B1 Co2 Sc1 Si1 (space group #107); r2SCAN; absorption of a small sphere in water (400 to 700 nm): 18 μm²/μm³; absorption of a small sphere in water (700 to 1350 nm): 5.5 μm²/μm³
I4 In1 K2 Na1 (space group #10); r2SCAN+rVV10; volume: 40.2 Å³ per atom
ordered Na₁.₅Li₀.₅PaTe₃ (space group #12); r2SCAN+rVV10; electron density of states mass: 13 m_e; effective density of conduction states at 300 K: 1.2e+21 per cm³; distance to the next conduction band of its spin: 0.00 eV; hole density of states mass: 30 m_e; effective density of valence states at 300 K: 4.2e+21 per cm³; distance to the next valence band of its spin: 1.05 eV
CrRh2Pt3 (space group Fddd); r2SCAN; states at the Fermi level per eV per atom of its element (Cr 3d): 0.99; states at the Fermi level per eV per atom of its element (Rh 4d): 1.34; states at the Fermi level per eV per atom of its element (Pt 5d): 0.96
Na3(CO3)F (space group R-3c); r2SCAN shifted to the HSE06 gap; refractive index at long wavelengths: 1.48; electronic permittivity: 2.19; refractive index at 589 nm: 1.49; birefringence at long wavelengths: 0.110; birefringence at 589 nm: 0.116; Abbe number: 69
Ba2Ca(HPO4)2(H2PO4)2 (space group P21/c); r2SCAN; field gradient Vzz (Ba): 7.29 ×10²¹ V/m²; field gradient's asymmetry (Ba): 0.82; quadrupole coupling size (Ba): 41.6 MHz; highest NQR line (Ba): 23.0 MHz; field gradient Vzz (Ca): -2.02 ×10²¹ V/m²; field gradient's asymmetry (Ca): 0.35
Pt2 Rb1 S3 (space group #164); r2SCAN+rVV10; formation energy: -0.79 eV per atom
Ba1 Mg3 N4 Ti1 (space group #8); HSE06; calculated least direct gap: 3.63 eV; calculated band gap with spin-orbit coupling: 3.32 eV